C2H8ZnN2O4Te2 [P21/c], at 8 GPa
functional: HLE16
remark: doubtful
hole mass (harmonic mean over directions): 1.052 m_e

ordered Ga0.4Al0.6N [Imm2], shear strain of +6.75% between the [001] and [100] directions
functional: r²SCAN
hole mass (harmonic mean over directions): 0.628 m_e
energy relative to the unstrained cell: 27.70 meV/atom
shear stress: 12.13 GPa

SrSnF6 [R-3]
functional: GGA-PBEsol
remark: doubtful
hole mass (harmonic mean over directions): 6.118 m_e

RbTaP2O8 [C2/m], +0.5% uniaxial strain along [001]
functional: EV93
remark: doubtful
hole mass (harmonic mean over directions): 3.805 m_e

SrSO3 [P21/m]
functional: GGA-PBEsol
hole mass (harmonic mean over directions): 2.182 m_e

Sr2MgH6 [P-3m1]
functional: mBEEF
remark: doubtful
hole mass (harmonic mean over directions): 0.972 m_e

TiAg2K2Se4 [C222]
functional: rSCAN
hole mass (harmonic mean over directions): 0.699 m_e
median energy of the optical transitions: 4.720 eV

La2NiCdO6 [R-3]
functional: r²SCAN
hole mass (harmonic mean over directions): 1.796 m_e